Calculated properties

| compound | theory | remark | Cahill minimum lattice thermal conductivity at 300 K [W m⁻¹ K⁻¹] | Cahill–Pohl κ_min(T → ∞) [W m⁻¹ K⁻¹] | v_L [km s⁻¹] | transverse sound velocity [km s⁻¹] |
|---|---|---|---|---|---|---|
| amorphous SiN0.351 (2.586 g/cm3) | r2SCAN+rVV10 | a learned potential made the glass | 1.2 | 1.6 | 8.46 | 4.85 |